Computed values

GaAl5P2Sb4 in Cm, #8; DFT-PBEsol; electron effective mass 0.26 m₀
ordered CaZr0.5Ti0.5O3 in P4/mmm, #123; DFT (r2SCAN) (remark: doubtful); electron effective mass 0.73 m₀
copper diphosphide in P21/c, #14, +2.4% uniaxial strain along [010], other dimensions held; DFT (LDA); electron effective mass 0.50 m₀
KBiTi2O6 in Fm-3m, #225, on the lattice of KBiHf2O6; r²SCAN+SOC (remark: doubtful); electron effective mass 0.40 m₀